Simulation summary

ordered In₀.₅Al₀.₂₅Ga₀.₂₅S [P1] by HSE06 hybrid DFT -> volume 26.4 Å³ per atom
TiHfNi [Fmmm] by GGA-PBEsol -> density of states within about 0.2 eV of the Fermi level 1.170 states/eV per atom, shear modulus (Hill average) 24.54 GPa, Young's modulus (Hill average) 69.73 GPa, Drude plasma energy (mean over directions) 2.576 eV, resistivity times mean free path, ρλ (mean over directions) 16.34 10⁻¹⁶ Ω m², Poisson's ratio (Hill average) 0.420
Na₃BiSe₄ [Cmmm] by r2SCAN meta-GGA (remark: doubtful: it relaxed to a cell whose proportions differ from the given one's by over 8%) -> bulk modulus 31 GPa
Pb₃Ge₄ [R3̄m] by r2SCAN meta-GGA -> density 7.061 g/cm³, mean distance to the nearest neighbour 2.612 Å, lattice constant a 4.416 Å, lattice constant c 76.21 Å, mean distance from the Pb site to its 4 nearest neighbours 2.776 Å
MgAuZn₂Se₄ [I4̄2m], -1.2% biaxial strain in the (001) plane by PET-OMAD-S (machine-learned potential) (remark: without LO-TO splitting) -> top optical phonon 292 cm⁻¹
LaBiAl2O6 [I4mm] by PBEsol+D3(BJ) -> mean electronic relative permittivity 5.560, long-wavelength refractive index (mean over directions) 2.358, birefringence (extraordinary less ordinary index) -0.113
SnPtGe [F-43m] by HSE12s -> density of states within about 0.2 eV of the Fermi level 0.294 states/eV per atom, mean Fermi velocity 10.10 10⁵ m/s
HgBeZn₂S₂Se₂ [P2], +1.5% shear strain between [001] and [010] by DD-RSH-CAM -> calculated band gap 2.49 eV
ScSbO₄ [I4₁/a] by HISS -> calculated band gap 5.82 eV
SrMgO₂ [P4/nmm], on the lattice of BaMgO2 by HSE06 hybrid DFT -> calculated smallest direct gap 4.346 eV
AuF [I4/mmm] by r2SCAN+rVV10 -> density 11.63 g/cm³, lattice constant a 3.432 Å
BaLaZn₄ [P6/mmm] by GGA-PBEsol -> energy of formation -0.26 eV per atom